First-principles data

MgAs4O8 in P-1, no. 2
functional: PBEsol
Hill shear modulus: 21.17 GPa
Hill-averaged Young's modulus: 51.16 GPa
νH: 0.208
longitudinal sound velocity vl (polycrystalline): 3.765 km s⁻¹
transverse wave speed cT in a polycrystalline solid: 2.285 km s⁻¹

K2PtS2 in Cmc21
functional: PBEsol
Hill shear modulus: 15.86 GPa
Hill-averaged Young's modulus: 41.77 GPa
νH: 0.317
longitudinal sound velocity vl (polycrystalline): 3.583 km s⁻¹
transverse wave speed cT in a polycrystalline solid: 1.856 km s⁻¹